DFT results

We ran DFT-r2SCAN on Cs2PoBr2Cl4 (I4/mmm) and found that its hole eff. mass (directional harmonic avg.) is 1.727 m_e, its highest Γ-point phonon frequency of the simulation cell is 270.3 1/cm and its mixing energy relative to Cs2PoBr6 and Cs2PoCl6 in the Fm-3m structure is 2.858 meV/atom.

We ran LAK on BaSbO3 (R-3) (remark: doubtful) and found that its hole eff. mass (directional harmonic avg.) is 0.684 m_e.

We ran DFT-PBEsol on LaYCu2O4 (P-6m2) (superlattice with 2/2 periodicity) (remark: doubtful) and found that its hole eff. mass (directional harmonic avg.) is 2.352 m_e.

When KNaNb2O6 (R3m) is calculated with mBEEF (remark: doubtful), the hole eff. mass (directional harmonic avg.) is 1.721 m_e.

We ran r2SCAN+D3(BJ)-ATM+SOC on Rb2ScCl5 (P4/mmm) (remark: doubtful) and found that its hole eff. mass (directional harmonic avg.) is 1.522 m_e.

When KH2I (Pmmn) is calculated with r2SCAN+D3(BJ) (remark: doubtful), the hole eff. mass (directional harmonic avg.) is 1.425 m_e.

When BaPbF4 (P4/mmm) is calculated with DFT (LDA), the hole eff. mass (directional harmonic avg.) is 2.705 m_e.

When Zr2TiS3H3Cl3 (Cm) is calculated with optPBE-vdW, the hole eff. mass (directional harmonic avg.) is 0.969 m_e.

We ran DFT-HSE06 on LiAgHgSiSe3Te (P1) and found that its hole eff. mass (directional harmonic avg.) is 0.816 m_e and its mixing energy relative to Ag2HgSiSe3Te and Li2HgSiSe3Te in the Cm structure is -2.147 meV/atom.

When SrCaBi4O8 (Cm) is calculated with DFT (LDA) (remark: doubtful), the hole eff. mass (directional harmonic avg.) is 1.885 m_e.

When InGa3BAs5 (Cm) is calculated with DFT (LDA) (remark: doubtful: the gap is so narrow that the bands may be inverted), the hole eff. mass (directional harmonic avg.) is 0.055 m_e.

When Sr2RuH6 (Fm-3m) is calculated with DFT-PBEsol (remark: doubtful), the hole eff. mass (directional harmonic avg.) is 5.891 m_e.

We ran DFT-PBEsol on B2CSe (I-42d) and found that its hole eff. mass (directional harmonic avg.) is 0.345 m_e, its polycrystalline shear modulus in the Voigt-Reuss-Hill approximation is 184.8 GPa, its polycrystalline Young's modulus (Hill) is 423.8 GPa, its second-order elastic constant C11 is 404.4 GPa and its second-order elastic constant C12 is 73.62 GPa.

When Mg3Zn2O5 (C2/m) is calculated with PBEsol+U (remark: doubtful), the hole eff. mass (directional harmonic avg.) is 1.058 m_e.

When Mg3GeTe4 (I-42m) is calculated with DFT-PBEsol, the hole eff. mass (directional harmonic avg.) is 0.626 m_e, the polycrystalline shear modulus in the Voigt-Reuss-Hill approximation is 2.80 GPa, the polycrystalline Young's modulus (Hill) is 8.17 GPa, the second-order elastic constant C11 is 41.35 GPa and the second-order elastic constant C12 is 31.62 GPa.

We ran DFT-r2SCAN on CaCu2Se2 (P-3m1) and found that its hole eff. mass (directional harmonic avg.) is 0.331 m_e.

When Pb4O2SBr2 (C2/m) is calculated with MS-PBEl, the hole eff. mass (directional harmonic avg.) is 1.401 m_e.

When K2PdH6 (Fm-3m) is calculated with WC (remark: doubtful), the hole eff. mass (directional harmonic avg.) is 2.692 m_e.

When CdPb3S3Se (R3m) is calculated with r2SCAN+rVV10+SOC, the hole eff. mass (directional harmonic avg.) is 0.226 m_e.

When RbNaZn2As2 (P-3m1) is calculated with TASK, the hole eff. mass (directional harmonic avg.) is 0.190 m_e.

We ran LAK on ScInN2 (R3m) and found that its hole eff. mass (directional harmonic avg.) is 0.570 m_e.

We ran rSCAN on cadmium orthogermanate (Cd2GeO4) (C2/m) and found that its hole eff. mass (directional harmonic avg.) is 1.557 m_e.

We ran mBEEF on Mg2SnSiN4 (I-4) and found that its hole eff. mass (directional harmonic avg.) is 1.119 m_e.

We ran AM05 on Sr3CaO4 (Cmmm) and found that its hole eff. mass (directional harmonic avg.) is 0.832 m_e.